First-principles data

HSE06 predicts that a Hf atom occupying an Al lattice site neighboring a C atom occupying an O lattice site (Hf_Al–C_O) in sapphire (aluminium oxide) (charge-state-specific ground-state geometry) (remark: not checked against measurements) has a charge-state -1 relaxation volume, Fermi level pinned to the valence band edge of 17.4 Å³, a relaxation volume of the defect with charge -1, electron chemical potential at the CBM of 9.2 Å³, a sensitivity of the defect formation energy to biaxial tensile strain in the (001) plane, charge state -1, electron chemical potential at the VBM of -564 meV/%, a strain derivative of the defect formation energy for uniaxial stress along [100] (tensile strain positive), charge state -1, EF at the VBM, minimum over defect orientations of -202 meV/% and a maximum strain derivative of the defect formation energy over orientations, uniaxial tension along [100], charge state -1, Fermi level at the VBM of -193 meV/%.
r2SCAN+rVV10//rev-vdW-DF2 gives the reaction PtF6* → PtF5* + F* on Si-terminated PtSi(011) (axes b < a < c) precovered with 5.7 Cl per nm² (1.58 nm² cell) (remark: the same calculation in rev-vdW-DF2 missed its lab check on clean surfaces' barriers; the surface itself rearranges; the layer rearranges into a higher form than its reference, and a lower one may exist; any barrier to entering the layer is left out; no saddle, as the path falls straight to the products; further bonds break past the saddle) a barrier along the proposed path, relative to the gas-phase reactant of -4.88 eV.
DLPNO-CCSD(T)/CBS//B3LYP-D4 plus ωB97M-V/SMD solvation predicts that Ge-Si bond oxidation in an aqueous medium with H₂O₂ as the oxidizing agent (SiGe represented by a GeH₂(SiH₃)-SiH₃ cluster) (microsolvated by 2 additional H2O, c(etchant) = 1 mol/L, oxidation in multiple steps) (remark: this method missed its lab check; in ωB97M-V/SMD it lies below a neighboring minimum, so is no barrier from that side) has a ΔG‡(TS1) relative to separated reactants (Si–O formation + 2 H transfers, 25 °C) of 131.2 kJ/mol.
r2SCAN on HSE06 geometries gives an O atom occupying a N lattice site neighboring a N antisite on the B site (O_N–N_B) in hexagonal boron nitride (at the measured lattice, charge 0, spin 1/2, about Cs symmetry, nucleus: B with 3 N at 1.44 to 1.45 Å, 3.12 Å from the atom with the most spin, mean of 2 alike) a boron-11 quadrupole coupling constant (QCC) of 3.75 MHz and an atomic spin population (Voronoi partitioning) of 0.000 electrons.
LDA gives the perovskite modification of KNbO₃ ((111)-oriented film under -2% biaxial strain, space group R3m, pseudocubic setting with a ≤ b ≤ c) (remark: not checked against measurements) a lattice parameter along the a axis of 3.933 Å, a unit cell parameter b of 3.934 Å, a lattice constant c of 3.934 Å, a volume per f.u. of 60.82 Å³, a mean interoctahedral B–X–B bond angle of 173.9 degrees and a largest absolute difference between a cell angle and 90° of 1.4 degrees.
HSE06+D3(BJ)//r2SCAN+rVV10 gives W_2 on hydroxylated m-HfO₂(-111) (2.3 terminal and 2.3 bridging OH groups per nm²) (best structure from the search, no reaction with the substrate) (remark: the same calculation in r2SCAN+rVV10 missed its lab check; rests on an intact structure that is metastable against reacting with the surface) a binding energy per atom relative to isolated adatoms (positive = bound) of 1.22 eV, an energy required to detach a single atom from the cluster onto the bare surface as an isolated adatom of 2.43 eV and an Eb/n relative to isolated gas-phase atoms (positive = bound) of 3.55 eV.
TASK gives a Ge-site vacancy close to the SiO₂/Si₀.₂₅Ge₀.₇₅(001) interface with relaxed Si₀.₂₅Ge₀.₇₅ (Si₀.₂₅Ge₀.₇₅ side of interface 2, d = 6.1 Å, NN = 3 Ge + 1 Si) (remark: one site in one model; not converged with the cell's size; the same calculation in HSE06 missed its lab check) a defect effective U parameter centered on charge state 0 of 0.36 eV.
r2SCAN + one-dimensional multiphonon theory with HSE06 coupling gives Al on Si's site next to Si on N's site in beta-Si3N4 [P63/m] (on the N site with 3 Si neighbours at a mean 1.73 Å, net spin 0 μB at charge 0 and 1 μB at charge -1, in a metastable form at charge -1) (remark: one charge is never the lowest (negative U); the pair isn't bound at some charges; the carrier changes its orbital on the way; from an extrapolated curve; near or past the s-wave limit, so it only shows fast capture; such values missed their lab check badly, and real capture can be far faster) an electron capture cross-section σn at 300 K via direct multiphonon emission, defect charge q = 0 before capture of 7.6e-14 cm².
PBEsol on rescaled r2SCAN geometries gives cleavage through a sheet of As on Cu sites in the (100) plane of Cu [Fm-3m] (3.92 As per nm² or 1 per 4 primitive cells of the plane, neutral cell, cut between atomic planes 1.79 Å apart) (remark: not checked against measurements) a change in rigid work of separation per As atom relative to the pure crystal of -1.03 eV, a rigid-block cohesive strength estimated at the separation of maximum traction in r2SCAN of 20.6 GPa and a relative change in cohesive strength vs. the pure crystal (estimated at the r2SCAN peak-stress separation) of -17.4 %.
PBEsol on HSE06 geometries gives a La atom occupying a Zr lattice site neighboring an Al atom occupying a Zr lattice site (La_Zr–Al_Zr) in monoclinic zirconium oxide [P2₁/c] (charge -1, spin 1/2, about C1 symmetry, nucleus: Zr with 7 O at 2.03 to 2.36 Å, 2.15 Å from the atom with the most spin) (remark: this charge is never the stable one; the isotropic part lacks core polarization) a b(⁹¹Zr) (axial hf coupling, A∥ = a + 2b) of -0.51 MHz.
DD-r2SCAN predicts that a Cr atom occupying a Ti lattice site (Cr_Ti) in anatase titanium(IV) oxide [I4₁/amd] (spin magnetic moments of 1 and 2 μB in charge states +1 and 0, respectively) has a (+/0) defect level above the top of the valence band of 1.28 eV and a (+/0) defect level below the bottom of the conduction band of 2.69 eV.
LAK on r2SCAN geometries gives an O atom (bonded to 1 Ga and 2 Zn at 1.80 to 1.93 Å) in amorphous gallium zinc oxide with an atomic Ga:Zn ratio of 2:1 (quenched structure 8, no defects) (remark: such values missed their lab check; a learned potential made the glass; the sign means little, as η is near 1) a ¹⁷O quadrupolar coupling constant C_Q of -3.53 MHz.